{"compound": "α-Al₂O₃", "space_group": "R-3c, rhombohedral", "system": "Mg replacing Al adjacent to the Cu interstitial, charge +1, spin 1/2, about C1 symmetry, nucleus: O with 3 Al at 1.87 to 2.08 Å, 1 Cu at 1.94 Å and 1 Mg at 2.08 Å, 1.94 Å from the atom with the most spin", "method": "r2SCAN on HSE06 geometries", "remark": "in a test radical the isotropic part was over 25% off the all-electron value", "¹⁷O A_iso [MHz]": -38.4, "axial component of the ¹⁷O hyperfine tensor, (A∥ − A_iso)/2 [MHz]": -18.0}
{"compound": "monoclinic ZrO₂", "space_group": "P2₁/c, monoclinic", "system": "Ga replacing Zr adjacent to Ga replacing Zr, charge -1, spin 1/2, about C1 symmetry, nucleus: O with 1 Ga at 1.91 Å and 2 Zr at 2.10 to 2.13 Å, 2.77 Å from the atom with the most spin", "method": "PBEsol on HSE06 geometries", "remark": "this charge is never the stable one", "¹⁷O A_iso [MHz]": -2.55, "axial component of the ¹⁷O hyperfine tensor, (A∥ − A_iso)/2 [MHz]": -3.98, "¹⁷O quadrupole coupling constant [MHz]": -3.26, "∫(ρ↑ − ρ↓) dV over the atom's Voronoi cell [electrons]": 0.022}